| Formula | Space group | Functional | Remark | Highest-frequency Γ mode without LO–TO splitting [cm^-1] |
|---|---|---|---|---|
| orthorhombic BaNiPb₂ | Cmcm, no. 63 | SevenNet-l3i5 (machine-learned potential) | without LO-TO splitting | 152 |